DFT results

Q: What does HSE06 ΔSCF on r²SCAN geometries give for an O atom (neighbours Ga at 1.94 Å (which has 5 O), In at 2.28 Å (6 O), In at 2.33 Å (5 O), Zn at 2.34 Å (5 O), In at 2.43 Å (6 O)) in am-InGaZnO4 (defect-free, quenched sample 6) (remark: not checked against measurements; a learned potential made the glass)?
A: The core-level O 1s binding-energy shift (relative to its element's mean in the defect-free film) is -0.15 eV.